Computed values

At the DFT-PBEsol level, a neutral S-site vacancy (site 2 of 3) in a sheet of S3SeSnTi (36-atom cell, from the pure elements) shows a formation energy of 0.2 eV. At the DFT-r2SCAN level, a neutral Pt-on-Al antisite in Ba2CaPt7Al2 (R-3m) (48-atom cell, from the pure elements) (remark: doubtful) shows a formation energy of 2.0 eV. According to PET-MAD-S 1.6 (machine-learned potential), a neutral Ca-site vacancy in AlCaGa3 (#107) (25-atom cell, from the pure elements) has a formation energy of 2.5 eV. According to PET-OMat-S (machine-learned potential), the neutral H interstitial in PdPt2Ti2 (#127) (30-atom cell, from the pure elements) has a formation energy of 0.0 eV. At the vdW-DF-C09 level, a neutral Sb interstitial in La10In3Sb3 (P-62m) (32-atom cell, from the pure elements) (remark: doubtful: it includes the strain energy of another functional's geometry) shows a formation energy of -2.4 eV. At the SevenNet-0 (machine-learned potential) level, a neutral Ca vacancy (site 1 of 3) in Ca5MnSe6 (C2/m) (36-atom cell, from the pure elements) shows a formation energy of 4.4 eV. At the MACE-MPA-0 (machine-learned potential) level, the neutral H interstitial in Ni3Pt4V (#139) (32-atom cell, from the pure elements) shows a formation energy of 0.2 eV. According to r2SCAN+D4, a neutral Na vacancy in Na2ThAs2 (P-3m1) (45-atom cell, from the pure elements) has a formation energy of 2.0 eV. According to r2SCAN-L, neutral interstitial Si in CoHfSi (#62) (24-atom cell, from the pure elements) (remark: doubtful: it includes the strain energy of another functional's geometry) has a formation energy of 3.2 eV. According to SevenNet-l3i5 (machine-learned potential), neutral antisite N on the S sublattice in Li9NS3 (#221) (52-atom cell, from the pure elements) has a formation energy of 3.9 eV. According to DFT-r2SCAN, a neutral Zr vacancy in HfZr2Ti2N5 (Immm) (50-atom cell, from the pure elements) has a formation energy of 2.6 eV. At the DFT-HSE06 level, neutral interstitial Y in CaCuY2 (#123) (32-atom cell, from the pure elements) (remark: doubtful: it includes the strain energy of another functional's geometry) shows a formation energy of 2.3 eV.